Calculated properties

bcc Mo (110)/antiperovskite K₃AuO (110) interface / r²SCAN+rVV10 / minimum atom–atom distance between film and substrate 3.31 Å / potential step due to the interface dipole 2.83 eV
bilayer of CuF(OH) / r²SCAN+rVV10 / ideal work of separation 0.961 J/m2 / interlayer shear force constant per unit area 21.9 GPa/nm / vertical separation Δz from the lower layer's top atom to the upper layer's bottom atom 1.01 Å